- reaction TiCpCl* → TiCl* + (Cp)* on Al-terminated γ-TiAl(110): rev-vdW-DF2 (remark: the saddle has no imaginary mode on a rigid slab) breaking Ti-C bond distance at the TS 3.93 Å, net Bader charge of the adsorbate at the transition state -0.49 e, ZPVE correction to the forward barrier height -0.04 eV
- reaction TiCpCl* → TiCl* + (Cp)* on Si-terminated C49-TiSi2(021) (axes a < c < b): rev-vdW-DF2 (remark: the barrier may be far too high, as the path may not begin at the reactant's lowest pose; DFT didn't follow the whole path) breaking Ti-C bond distance at the TS 3.35 Å, TS imaginary mode frequency with a frozen slab (absolute value) 24 cm-1, net Bader charge of the adsorbate at the transition state 0.31 e, ZPVE correction to the forward barrier height -0.08 eV
- the reaction Ti(Cp)* + H* → Ti* + CpH* on N/Ti-terminated TiN(100): rev-vdW-DF2 breaking Ti-C bond distance at the TS 3.08 Å, TS C···H distance (bond formation) 1.16 Å, TS imaginary mode frequency with a frozen slab (absolute value) 103 cm-1, net Bader charge of the adsorbate at the transition state 0.25 e, ZPVE correction to the forward barrier height 0.04 eV
- splitting of Ti(C₂H₄)(CH₃)Cl₂* into Ti(CH₃)Cl₂* and C₂H₄* on the Al₃Ti(110) surface with aluminum as the outermost layer: rev-vdW-DF2 breaking Ti-C bond distance at the TS 3.90 Å, TS imaginary mode frequency with a frozen slab (absolute value) 46 cm-1, net Bader charge of the adsorbate at the transition state -2.30 e, ZPVE correction to the forward barrier height -0.03 eV